First-principles data

Compound & Case & Theory & Remark & Result \\
\hline
(101) surface of α-cristobalite SiO$_{2}$ with a single-silanol density of 4.9 nm⁻² & etch step (*CH2)SiF3 + HF(g) → *CH3 + SiF4(g) (HF breaking the last Si-C back bond), 1.63 nm² surface cell & RPBE//r²SCAN+rVV10 & not checked against measurements & adsorption energy of the pre-reaction complex (negative if exothermic) -0.37 eV; net energy change from isolated reactants to isolated products -1.28 eV; energy change on forming the adsorbed products from the separated reactants -1.21 eV; E$_{des}$ of the gaseous product -0.07 eV \\
Si(110), with one F on each top Si atom & etch step F2(g) → F (on a further Si) + F (on the site's neighbour Si), with the surface's Si-Si parted (the first reaction of F2 near the Si-Si chain bond of (*Si)(*SiF)2SiF), 1.25 nm² cell & RPBE//r²SCAN+rVV10 & not checked against measurements & adsorption energy of the pre-reaction complex (negative if exothermic) 0.11 eV; ΔE (separated reactants → product) -5.56 eV \\
clean (110) face of InSb & reaction Si2H6(g) → SiH3* + SiH3* (dissociative adsorption; SiH3 goes to the In atom and SiH3 to the Sb atom) at two bonded surface atoms (bare In and bare Sb), 1.80 nm² surface cell & ωB97M-V//r²SCAN+rVV10 & not checked against measurements & precursor-state adsorption energy before reaction (negative = bound) -0.61 eV; reaction energy ΔE, separated reactants → product -0.82 eV \\
β-Si$_{3}$N$_{4}$(0001) slab capped with 6.0 NH$_{2}$/nm² and 6.0 NH/nm² & etch step (*N)Si(OH)3 + H2O(g) → *NH + Si(OH)4(g) (H2O breaking the last Si-N back bond, with a neighbouring group of the surface as the proton's relay; once the site has reacted with 2 H2O), 1.50 nm² surface cell & HSE06-D3(BJ)//r²SCAN+rVV10 with a CCSD(T) cluster correction & not checked against measurements & adsorption energy of the pre-reaction complex (negative if exothermic) -0.54 eV; net energy change from isolated reactants to isolated products -0.03 eV; energy change on forming the adsorbed products from the separated reactants -1.16 eV; E$_{des}$ of the gaseous product 1.13 eV \\
bare rutile SnO2(110) & etch step PF3(g) → F (on 1 Sn) + PF2 (on 1 O and 1 Sn) (PF3 breaking its P-F bond), 1.29 nm² cell & RPBE//r²SCAN+rVV10 & not checked against measurements; sensitive to the slab's thickness & adsorption energy of the pre-reaction complex (negative if exothermic) 0.04 eV; ΔE (separated reactants → product) -0.78 eV \\
Ge(100)(2×1) with two H atoms per dimer (one on each Ge) & etch step (*Ge)2GeBr2 + HBr(g) → (*Ge)GeBr3 + *GeH (HBr breaking the Ge-Ge back bond; once the site has reacted with 1 HBr), 1.28 nm² surface cell & HSE06-D3(BJ)//r²SCAN+rVV10 & not checked against measurements & adsorption energy of the pre-reaction complex (negative if exothermic) -0.29 eV; ΔE (separated reactants → product) -0.25 eV \\
surface-fluorinated monoclinic HfO$_{2}$(-111) (F coverage: 18.3 atoms/nm²) & etch step *HfF4 + HF(g) → *HfF4-F + H (on 1 O) (HF splitting its H-F bond), one Hf at the site coordinated before the step to O at 1.96, 1.98 and 2.22 Å and F at 2.01, 2.05, 2.14 and 2.34 Å, 1.31 nm² simulation cell & ωB97M-V//r²SCAN+rVV10 & not checked against measurements; the surface is metastable, as it has a lower form & adsorption energy of the unreacted molecule (negative = exothermic) -0.73 eV; ΔE$_{rxn}$ (separated reactants → product) 0.58 eV \\
amorphous Al$_{2}$O$_{3}$ film surface carrying 7.2 fluorine atoms per nm² & ligand transfer F* + Si(CH3)3(NMe2) → NMe2* + SiF(CH3)3, which hands NMe2 to a top Al atom (originally bonded to 2 O and 2 F), 1.11 nm² surface cell & ωB97M-V//r²SCAN+rVV10 & not checked against measurements; one patch of a glass that a learned potential made; the surface is metastable, as it has a lower form & adsorption energy of the unreacted molecule (negative = exothermic) -1.31 eV; energy of reaction between the separated reactants and the separated products -0.13 eV; energy of the adsorbed product state with respect to the separated reactants -0.52 eV; energy to desorb the gaseous product 0.39 eV \\